Calculated properties

With WC, we obtain for Rb3Bi (Fm-3m, No. 225) (at a pressure of 2 GPa) a conduction-band effective mass of 0.09 mₑ.
Calculations on a 2D form of gallium selenide with PW91 yield a conduction-band effective mass of 0.15 mₑ.
With r2SCAN, we obtain for a 2D form of Hf3S4Se2 (remark: doubtful) a conduction-band effective mass of 0.43 mₑ.
With GLLB-SC, we obtain for tin carbide (P63mc, No. 186) (biaxially strained by +2% in the (0001) plane) a conduction-band effective mass of 0.07 mₑ.
Calculations on ScInN2 (P-3m1, No. 164) with LDA yield a conduction-band effective mass of 0.37 mₑ.
Calculations on a 2D form of CdMnCl4 with PBE (remark: doubtful) yield a conduction-band effective mass of 1.81 mₑ.
Calculations on CsRbClI (P4mm, No. 99) (biaxially strained by -1.2% in the (001) plane) with optB88-vdW yield a conduction-band effective mass of 0.38 mₑ.
With PBEsol, we obtain for a 2D form of Hf2SnS3Se3 (+1.5% equibiaxial in-plane strain) a conduction-band effective mass of 0.39 mₑ.
Calculations on KO3Cl (Pnma) (+4.5% shear strain between [001] and [100]) with GLLB-SC (remark: doubtful) yield a conduction-band effective mass of 3.26 mₑ.
Calculations on AlB3N4 (Imm2, No. 44) with GFN1-xTB (tight binding) (remark: doubtful: it relaxed to a cell whose proportions differ from the given one's by over 8%) yield a conduction-band effective mass of 1.22 mₑ.
With PBE, we obtain for a sheet of InS (-0.5% biaxial strain in its plane) a conduction-band effective mass of 0.40 mₑ.
With PW91, we obtain for lithium calcium germanate (I-42m, No. 121) a conduction-band effective mass of 0.48 mₑ.
Calculations on MgCdTe2 (P3m1) (+1.5% biaxial strain in the (0001) plane, other dimensions held) with PBE+SOC yield a conduction-band effective mass of 0.11 mₑ.
Calculations on W3MoSe8 (P-6m2, No. 187) with PBE+D3(BJ) yield a conduction-band effective mass of 0.49 mₑ.
With PBE, we obtain for Al2SiO5 (Pnnm) (-0.75% biaxial strain in the (001) plane) a conduction-band effective mass of 0.44 mₑ.
With PBEsol, we obtain for Al3PAs2 (Cmc21, No. 36) (+1.5% uniaxial deformation along [010]) a conduction-band effective mass of 0.31 mₑ.
Calculations on SnGe4SeTe4 (Cm, No. 8) with LDA (remark: doubtful) yield a conduction-band effective mass of 0.32 mₑ.
With r2SCAN+D3(BJ), we obtain for Sn2S3Se (Pmc21) (+2.4% uniaxial strain along [010]) a conduction-band effective mass of 0.34 mₑ.
Calculations on boron phosphate (I222, No. 23) (-1.5% uniaxial deformation along [100]) with PBE+D3(BJ) yield a conduction-band effective mass of 0.59 mₑ.
Calculations on Sc2InAl2N5 (R-3m, No. 166) with PBE yield a conduction-band effective mass of 0.41 mₑ.
With PBEsol, we obtain for Hf2Ge3O10 (C2/m, No. 12) a conduction-band effective mass of 0.35 mₑ.
With PW91, we obtain for Li4TeO5 (P-1, No. 2) a conduction-band effective mass of 0.68 mₑ.
Calculations on SnGe2SiO8 (Pmmm, No. 47) (+1% uniaxial deformation along [010]) with PBE yield a conduction-band effective mass of 0.23 mₑ.
Calculations on YAgTi2O6 (Pmn21, No. 31) with PW91 (remark: doubtful) yield a conduction-band effective mass of 1.66 mₑ.
With LDA, we obtain for Al3Ta3N8 (P-6, No. 174) a conduction-band effective mass of 0.82 mₑ.
Calculations on Ga2AlAs3 (Imm2, No. 44) (biaxially strained by -1% in the (001) plane) with GLLB-SC yield a conduction-band effective mass of 0.09 mₑ.
Calculations on Sn3GeO8 (Immm, No. 71) (biaxially strained by +0.5% in the (100) plane) with r2SCAN yield a conduction-band effective mass of 0.22 mₑ.
Calculations on GeSi3O8 (C2, No. 5) (-1.6% uniaxial deformation along [100]) with LDA yield a conduction-band effective mass of 0.58 mₑ.
Calculations on Pb2Ge3C5 (C2, No. 5) (lattice fixed to that of Pb2Si3C5) with LAK yield a conduction-band effective mass of 0.20 mₑ.
Calculations on cadmium metastannate (C2/m, No. 12) (biaxially strained by -1% in the (001) plane) with LAK yield a conduction-band effective mass of 0.22 mₑ.
Calculations on W3MoS12 (P4, No. 75) with PBE+U yield a conduction-band effective mass of 0.38 mₑ.
Calculations on Al2SeS (P-6m2, No. 187) with rev-vdW-DF2 yield a conduction-band effective mass of 0.51 mₑ.